First-principles data

Q: What does r2SCAN with HSE06 band edges give for substitutional W on the Nb site in KLaNaNbO5 (space group P4/nmm, #129)?
A: The number of unpaired electrons per defect of charge +1 is 0.00 and the number of unpaired electrons per defect of charge 0 is 1.

Task: estimate the DD-RSH-CAM result for substitutional Sn on the Bi site in Bi2O5Sr2 (space group P21/m, #11) (at (0.62, 0.25, 0.04) on a 2e lattice site).
Answer: (+/−) transition level above the valence band 2.70 eV and (+/−) transition level below the conduction band 1.37 eV